DFT results

According to DFT-r2SCAN, Ac2O2(CO3) [Cmcm] has an electron mass (along b) of 0.47 m_e, an electron mass (along a) of 0.51 m_e and an electron mass (along c) of 0.63 m_e.

At the DFT-r2SCAN level, Ag2ZrS3 [Cc] shows an electron mass (along b) of 0.80 m_e, an electron mass (at 17° from a) of 1.6 m_e and an electron mass (at 17° from the normal to the ab plane) of 2.0 m_e.

At the DFT-r2SCAN level, Li5Hf2F13 [C2/m] shows an electron mass (at 15° from the normal to the ab plane) of 2.8 m_e, an electron mass (along b) of 4.6 m_e and an electron mass (at 15° from a) of 22 m_e.

According to r²SCAN+rVV10, NbV3O10 [P-4m2] has an electron mass (in the ab plane) of 1.1 m_e.

At the r²SCAN+rVV10 level, Bi2CuF12 [P-1] shows an electron mass (at 5° from b) of 1.8 m_e, an electron mass (at 10° from the normal to the bc plane) of 3.9 m_e and an electron mass (at 2° from the normal to the ab plane) of 32 m_e.

At the r²SCAN+rVV10 level, CsTmCoS3 [Cmcm] shows an electron mass (along c) of 1.8 m_e and an electron mass (along a) of 3.2 m_e.

According to r²SCAN+U+rVV10, HgCrSbCl6 [P312] has an electron mass (in the ab plane) of 18 m_e and an electron mass (along c) of 9.5 m_e.

According to r²SCAN+rVV10, C9H16N3O2P [P2_1] has an electron mass (along b) of 3.5 m_e, an electron mass (at 6° from [101]) of 5.8 m_e and an electron mass (at 12° from [10−1]) of 13 m_e.

At the DFT-r2SCAN level, LaScGe2O7 [C2] shows an electron mass (at 16° from c) of 0.45 m_e, an electron mass (along b) of 0.56 m_e and an electron mass (at 16° from the normal to the bc plane) of 0.57 m_e.

According to DFT-r2SCAN, HoScO2Se [P2_1/m] has an electron mass (at 10° from c) of 0.59 m_e, an electron mass (at 10° from the normal to the bc plane) of 0.95 m_e and an electron mass (along b) of 1.0 m_e.

At the r²SCAN+rVV10 level, C11H15BF2 [P-1] shows an electron mass (at 11° from [11−1]) of 1.9 m_e, an electron mass (at 32° from [1−10]) of 5.0 m_e and an electron mass (at 4° from [111]) of 11 m_e.

According to DFT-r2SCAN, TlAc(PO4)2 [R-3] has an electron mass (in the ab plane) of 0.89 m_e and an electron mass (along c) of 0.77 m_e.

According to r²SCAN+rVV10, KAcS2 [R-3m] has an electron mass (in the ab plane) of 0.58 m_e and an electron mass (along c) of 0.63 m_e.

At the r²SCAN+U level, AgNiO(AsO4) [P-1] shows an electron mass (at 13° from the normal to the ac plane) of 2.0 m_e, an electron mass (at 26° from [101]) of 9.1 m_e and an electron mass (at 6° from [10−1]) of 28 m_e.

According to r²SCAN+rVV10, C12H15Cl3 [P-1] has an electron mass (at 6° from b) of 2.2 m_e, an electron mass (at 19° from a) of 3.3 m_e and an electron mass (at 6° from the normal to the ab plane) of 10 m_e.

At the r²SCAN+rVV10 level, Ra2CaTe3 [P-3m1] shows an electron mass (in the ab plane) of 0.40 m_e and an electron mass (along c) of 0.38 m_e.

At the r²SCAN+rVV10 level, Na2HoYSe4 [P2/m] shows an electron mass (at 5° from the normal to the ab plane) of 0.69 m_e and an electron mass (across that direction) of 0.47 m_e.

According to DFT-r2SCAN, KAgIrF6 [P312] has an electron mass (in the ab plane) of 6.2 m_e.

At the DFT-r2SCAN level, Li2PaUN4 [I-4m2] shows an electron mass (in the ab plane) of 4.5 m_e and an electron mass (along c) of 4.2 m_e.

At the DFT-r2SCAN level, RbLa2Ti2TaO10 [P4mm] shows an electron mass (in the ab plane) of 0.48 m_e.

At the r²SCAN+rVV10 level, LiTl3Pa2Te6 [C2/m] shows an electron mass (at 7° from the normal to the bc plane) of 5.4 m_e, an electron mass (along b) of 7.7 m_e and an electron mass (at 7° from c) of 13 m_e.

According to r²SCAN+rVV10, Li2PbSnBr6 [R3] has an electron mass (in the ab plane) of 1.4 m_e and an electron mass (along c) of 1.8 m_e.

At the DFT-r2SCAN level, LaOS [I4/mmm] shows an electron mass (in the ab plane) of 1.1 m_e and an electron mass (along c) of 0.99 m_e.

At the r²SCAN+rVV10 level, SrCaTe2 [P63/mmc] shows an electron mass (in the ab plane) of 0.50 m_e and an electron mass (along c) of 0.36 m_e.

At the r²SCAN+rVV10 level, Cs2BiGaBr6 [I4/m] shows an electron mass (in the ab plane) of 0.84 m_e and an electron mass (along c) of 0.089 m_e.

At the DFT-r2SCAN level, Cu2O(SeO4) [C2/m] shows an electron mass (along b) of 5.2 m_e, an electron mass (at 4° from [101]) of 7.6 m_e and an electron mass (at 8° from [10−1]) of 36 m_e.

At the r²SCAN+rVV10 level, CoN2F2 [P-3m1] shows an electron mass (in the ab plane) of 21 m_e.

At the DFT-r2SCAN level, Tl2RhF6 [P-3m1] shows an electron mass (in the ab plane) of 39 m_e.

At the DFT-r2SCAN level, CsBaCuF6 [C2/m] shows an electron mass (at 10° from the normal to the bc plane) of 47 m_e.

According to r²SCAN+rVV10, Rb2BaO2 [P-3m1] has an electron mass (in the ab plane) of 0.46 m_e and an electron mass (along c) of 0.47 m_e.

According to r²SCAN+rVV10, TlTbSe2 [R-3m] has an electron mass (in the ab plane) of 0.50 m_e and an electron mass (along c) of 5.7 m_e.

According to DFT-r2SCAN, Sr2H3F [Pmc2_1] has an electron mass (along c) of 0.63 m_e, an electron mass (along b) of 2.0 m_e and an electron mass (along a) of 2.7 m_e.